Calculated properties

Crystal; Symmetry; Case; Method; Result
orthorhombic platinum nickel silicide Pt3NiSi4; #36; (001) biaxial strain, ε = -3%; PBEsol; "density of states within about 0.4 eV of the Fermi level 0.267 states/eV per atom; mean in-plane stress, positive in tension -10.40 GPa"
GaIn2As3; Cmcm; at 4 GPa; LAK; density of states within about 0.4 eV of the Fermi level 0.394 states/eV per atom
trigonal hafnium titanium aluminum nitride Hf2Ti2AlN3; #164; (0001) biaxial strain, ε = -0.75%; PBE; density of states within about 0.4 eV of the Fermi level 0.282 states/eV per atom
WVO4; P21/c; spins alternating (001) planes; r2SCAN; "density of states within about 0.4 eV of the Fermi level 0.424 states/eV per atom; largest spin moment on one atom 1.834 μB"